1. orthorhombic La3AsO6 [Cmc2_1, orthorhombic]: r2SCAN meta-GGA E_form -3.1 eV atom⁻¹
2. ScRhB4 [Cmmm]: r2SCAN meta-GGA ε2^inter(0.5 eV) 24, ε2^inter(0.75 eV) 24, ε2^inter(1 eV) 19, ε2^inter(1.25 eV) 12, ε2^inter(1.5 eV) 11, ε2^inter(2 eV) 15
3. orthorhombic GdSeO3Cl [Pnma, orthorhombic]: r2SCAN meta-GGA mean atomic spin moment of gadolinium including its induced spin density 7 Bohr magnetons
4. tetragonal Co4Fe [I4/m, tetragonal]: r2SCAN meta-GGA C16 41.5 GPa